Task: estimate the r2SCAN result for an H atom (neighbours Ga at 1.80 Å (which has 4 O), In at 1.94 Å (4 O); nearest O at 2.44 and 2.56 Å) at interstitial H (charge -1; as H on metal; nearest metals Ga at 1.8 Å, In at 1.9 Å, Ga at 2.6 Å, In at 2.8 Å and Zn at 3.5 Å) in non-crystalline InGaZnO4 formed by cooling at 3 kelvin per picosecond (remark: such values missed their lab check, which had only other elements; a learned potential made the glass; usually not the lowest form at this charge; includes a lasting rearrangement of the glass).
Answer: nuclear quadrupole coupling constant C_Q of ²H -0.031 MHz and η (EFG) 0.79

Q: What does optB88-vdW on rev-vdW-DF2 geometries give for an ordered monolayer of the thiol C6HF5S (R-SH → RS* + ½ H2, R = pentafluorophenyl) on bare Ir(111) surface (3.14 × 10¹⁴ molecules/cm², 2 per cell) (remark: not checked against measurements; noisy by about 0.05 eV)?
A: The work function of the surface without the monolayer is 5.78 eV.

Q: What does DD-PBE0 on HSE06 geometries give for the Hf-Hf pair (Hf_{Si}–Hf_{Si}) in α-quartz SiO2 in P3_221 (charge +1, spin 1/2, about C1 symmetry, nucleus: Si with 4 O at 1.60 to 1.61 Å, 3.29 Å from the atom with the most spin) (remark: the isotropic part lacks core polarization)?
A: The isotropic ²⁹Si hyperfine parameter A_iso is 1.66 MHz and the anisotropic part b of the silicon-29 hyperfine interaction (where A∥ = a + 2b) is -0.42 MHz.

Q: What does DD-r²SCAN give for S on As's site next to interstitial H in zinc-blende GaAs in F-43m (net spin 0 μB at charge +2 and 1 μB at charge +1, in a metastable form at charge +1) (remark: one charge is never the lowest (negative U); the pair isn't bound at some charges; from an extrapolated curve; such barriers missed their lab check, and real ones can be far lower)?
A: The classical electron trapping barrier from configuration-coordinate potential energy curves, defect charge +2 before capture is 0.03 eV.

Task: estimate the rev-vdW-DF2//r²SCAN+rVV10 result for the removal of one surface atom as TiBr4(g) on initially bare tetragonal SrTiO3(001), TiO2-ended, after replacing 2.5 O per nm² by 2 Br each (1.21 nm² cell) (remark: not checked against measurements; a rebuilt layer, which a real surface needn't reach; an upper bound).
Answer: removal energy of the most easily removed site found, with surface species providing any ligands 4.37 eV

Task: estimate the HSE06 on r²SCAN geometries result for a Ga atom (with a share of the trapped electrons; neighbours O at 1.85, 1.86 and 1.86 Å; nearest metal Ga at 2.41 Å; 3.45 Å from the defect) at interstitial H (charge -1; as a hydroxyl; nearest metals Ga at 2.3 Å, Zn at 2.5 Å, Ga at 2.7 Å, Zn at 2.8 Å and Ga at 2.9 Å) in a-Ga-Zn-O (cation ratio Ga:Zn = 2:1) (remark: such values missed their lab check; a learned potential made the glass; metals trap two of the electrons).
Answer: C_Q(⁷¹Ga) 13.1 MHz and η (EFG) 0.65

Task: estimate the r2SCAN result for Na on Ca's site next to interstitial F in CaF2 in Fm-3m (charge 0).
Answer: Bader charge on a single F atom at 1.1 Å from the defect centre -0.16 e, Bader charge of one F atom 2.1 Å from the defect center (lower value of the 2 types at that distance) -0.55 e, Bader charge of one F atom 2.1 Å from the defect center (higher value of the 2 types at that distance) -0.31 e, mean Bader charge on 3 F atoms at 2.5 Å from the defect centre -0.84 e, Bader charge on a single F atom at 2.6 Å from the defect centre -0.85 e and Bader charge on a single F atom at 3.0 Å from the defect centre -0.84 e

Q: What does HSE06 give for the Y-Ta pair (Y_{Zr}–Ta_{Hf}) in ZrHfO4 in Pc (polar orthorhombic phase, Hf and Zr in alternate (001) planes, charge +1, spin 1/2, about C1 symmetry, nucleus: Y with 8 O at 2.19 to 3.02 Å, part of the defect, 2.38 Å from the atom with the most spin) (remark: a lower, rearranged state exists)?
A: The Voronoi spin population of the atom is -0.002 electrons and the integrated d spin density inside the atomic PAW sphere is -0.003 electrons.

Q: What does r²SCAN on HSE06 geometries give for a vanadium-for-In substitution in bixbyite In2O3 in Ia-3 (charge 0, spin 1, on the In site with 6 O at a mean 2.19 Å, about C2 symmetry, nucleus: In with 6 O at 2.14 to 2.23 Å, 3.33 Å from the atom with the most spin, mean of 2 alike)?
A: The Voronoi spin population of the atom is 0.006 electrons.

Task: estimate the PBEsol on HSE06 geometries result for the Pt interstitial in GaN (charge +3, spin 1/2, about C1 symmetry, nucleus: Ga with 4 N at 1.89 to 1.99 Å and 1 Ga at 2.73 Å, 3.94 Å from the atom with the most spin) (remark: this charge is never the stable one).
Answer: Voronoi spin population of the atom 0.015 electrons

Q: What does optB88-vdW//rev-vdW-DF2 give for the elementary step WCl6* → WCl5* + Cl* on Si-terminated WSi2(112) (tetragonal phase) at an initial Cl* coverage of 6.4 nm⁻² (in-plane cell area 1.24 nm²) (remark: the same calculation in rev-vdW-DF2 missed its lab check on clean surfaces' barriers; the surface itself rearranges; it may split as it lands; a ligand has nearly left the adsorbed molecule; the layer has a lower arrangement that the search missed; the barrier may be too high, as the path starts above the reactants' lowest state; the layer rearranges into a higher form than its reference, and a lower one may exist; may include a further rebuilding of the surface)?
A: The intrinsic activation energy of the surface step, from the adsorbed reactant is 0.38 eV.

Task: estimate the PBE0-D3(BJ)/SMD//B3LYP-D4 with 12 explicit outer waters result for the aqueous equilibrium [Rh(H2O)6]³⁺ + C2H2N3⁻ ⇌ [Rh(C2H3N3)(OH)(H2O)4]²⁺ + H2O (ligand, in any protonation state: 1,2,4-triazole) (remark: the same calculation in ωB97M-V/SMD missed its lab check; the method's mean absolute error on like measurements is 3.3 log units).
Answer: log10 of the association constant at 25 °C 17.6

Q: What does rev-vdW-DF2 give for an adlayer of atomic P on Al-terminated NiAl(100) (1.0 nm² cell) (remark: not checked against measurements; lies above a mixture of thinner and denser layers in rev-vdW-DF2)?
A: The mean reaction energy per adsorbate for forming the adlayer from PH3(g) and H2(g), at 7.0 nm⁻² is -1.17 eV and the mean reaction energy per adsorbate for forming the adlayer from PH3(g) and H2(g), at 8.0 nm⁻² is -1.04 eV.

Q: What does rev-vdW-DF2//r²SCAN+rVV10 give for the ligand transfer F* + AlCl(CH3)2 → CH3* + AlFCl(CH3), which hands CH3 to a top Ga atom (originally bonded to 5 F) on GaF3(01-12) at its fivefold site (2.01 nm² cell) (remark: r2SCAN+rVV10 missed its lab check on barriers; a more strongly bound state lies off this path)?
A: The highest overall barrier between any state and a later state, with the desorption step counted is 1.95 eV.

Task: estimate the RPBE at r²SCAN's lattice result for a Mg-for-Al substitution in sapphire (Al2O3) (charge -1, C3 symmetry, atom: the defect's Mg, with 6 O as neighbours).
Answer: Einstein frequency along the stiffest axis (all other atoms fixed) 454 cm⁻¹

Q: What does HSE06 give for Ca migration by the interstitial mechanism in rhombohedral LaAlO3 in R-3c (path: the lowest for long-range travel along one line, charge +2) (remark: rough, as the host's stress is far from linear; a rival form or path lies close; an unconfirmed saddle; not checked against measurements)?
A: The lowest principal value of the migration dipole tensor, P_saddle − ⟨P_ground⟩ with the ground state averaged over its orientations (positive when it dilates the lattice) is -13.2 eV, the middle eigenvalue of ΔP = P_saddle − ⟨P_ground state⟩, with ⟨ ⟩ the average over orientations (positive for lattice expansion) is -1.6 eV and the ΔP_max, largest principal elastic dipole of the transition state after subtracting the orientation-averaged ground-state dipole (positive for dilatation of the crystal) is 26.9 eV.